Q: What does BEEF-vdW on rev-vdW-DF2 geometries give for an ordered monolayer of the phosphonic acid C7H9O3P (R-PO(OH)2 → RPO3H* + ½ H2, R = benzyl) on bare W(110) (4.72 molecules per nm², 2 per cell) (remark: not checked against measurements)?
A: The SAM formation energy per molecule vs the unfunctionalized surface and gas-phase precursor (negative if exothermic) is -2.23 eV and the work function of the surface without the monolayer is 5.06 eV.

Q: What does DD-PBE0 on HSE06 geometries give for an interstitial N atom complexed with Bi on a lattice site in diamond cubic silicon (charge +1, spin 1/2, about Cs symmetry, nucleus: Si with 4 Si at 2.34 to 2.36 Å, 3.73 Å from the atom with the most spin, mean of 2 alike) (remark: sensitive to the k-mesh; the isotropic part lacks core polarization)?
A: The A$_{iso}$(²⁹Si) is -18.7 MHz and the ²⁹Si anisotropic HFCC A$_{aniso}$ (A∥ = A$_{iso}$ + 2A_aniso) is -3.24 MHz.

Task: estimate the r2SCAN-D4//ωB97X-D3(BJ) result for the product complex of the gas-phase reaction Mo(N(CH3)2)4 + C6H5OH → Mo(OC6H5)(N(CH3)2)3 + HN(CH3)2 (singlet; second reactant: a molecular model of a phenolic hydroxyl; surface modeled: an oxidised carbon mask, or a resist) (remark: not checked against measurements).
Answer: 298 K enthalpy referenced to the isolated reactants -66.9 kJ/mol

Task: estimate the r2SCAN+rVV10 result for the ligand transfer F* + Si(CH3)4 → CH3* + SiF(CH3)3, which hands CH3 to a top Pb atom (originally bonded to 7 F) on β-PbF$_2$(111) surface (A = 1.35 nm² per surface cell).
Answer: carbon-lead distance in the transition-state geometry, for the bond that forms 2.59 Å, silicon-fluorine distance in the transition-state geometry, for the bond that forms 1.71 Å, Si-C separation at the saddle point (bond broken in the reaction) 2.40 Å, F-Pb separation at the saddle point (bond broken in the reaction) 2.58 Å and lower bound on the imaginary frequency of the transition state 199 cm^-1

Task: estimate the r2SCAN+rVV10 result for a surface O atom (bonded to H and Al, and to Si of the adsorbate; accepting an H bond from O, donating an H bond to Cl; 0.2 Å above the adsorbate-free surface's top heavy atom) beside reacted SiMe3Cl (split into C3H9Si (on O) and Cl (on Al)) on hydroxylated α-Al$_2$O$_3$(1$\bar{1}$02) (4.1 terminal OH/nm², 4.1 bridging OH/nm²) (adsorbed at an areal density of 0.82/nm²) (remark: other products may be lower).
Answer: internuclear distance of the oxygen-hydrogen bond 1.01 Å, internuclear distance of the oxygen-aluminum bond 1.90 Å, O–Si bond length to the adsorbate 1.71 Å, H···acceptor distance of the hydrogen bond accepted from O 2.25 Å and H···A contact length of the donated hydrogen bond (A = Cl) 1.86 Å

Task: estimate the r2SCAN with half a core hole result for an O atom (neighbours Ga at 1.86 Å (which has 4 O), Ga at 1.89 Å (4 O), In at 2.17 Å (7 O); 3.36 Å from the defect) at an O vacancy (charge +2; the missing O was bonded to 1 Ga and 2 Zn; nearest metals Zn at 2.3 Å, Zn at 2.4 Å, Zn at 2.9 Å, Ga at 3.0 Å and Ga at 3.1 Å) in amorphous indium gallium zinc oxide with an atomic ratio of In:Ga:Zn = 1:3:6 (convolved with a 1 eV broadening function, energies calibrated on the observed peak of ZnO) (remark: not checked against measurements; a learned potential made the glass; includes a lasting rearrangement of the glass).
Answer: X-ray absorption cross-section σ at O K-edge peak 1 of 3 1.43 Mb, O K-edge absorption cross section at the 2nd of 3 peaks 1.15 Mb and σ$_{peak}$ (O K-edge XAS, peak 3 of 3) 0.46 Mb

Q: What does transition-state theory on rev-vdW-DF2 with r2SCAN+rVV10's prefactor give for Zn/m-HfO$_2$($\bar{1}$11) (single adatom, clean surface) (remark: the same calculation in r2SCAN+rVV10 missed its lab check on barriers; the search for paths was incomplete)?
A: The hopping rate per path in the easiest direction at 25 °C is 7e+11 s⁻¹.

Task: estimate the r2SCAN on HSE06 geometries result for an interstitial F atom complexed with As at the N position in alpha-gallium nitride (charge 0, spin 1/2, about Cs symmetry, nucleus: Ga with 3 N at 1.93 to 1.94 Å and 1 As at 2.30 Å, 2.3 Å from the atom with the most spin, mean of 2 alike) (remark: this charge is never the stable one; the isotropic part lacks core polarization; in a test radical the isotropic part was over 25% off the all-electron value).
Answer: A$_{iso}$(⁶⁹Ga) -13.1 MHz and ⁶⁹Ga anisotropic hyperfine parameter b (A∥ = a + 2b) 2.36 MHz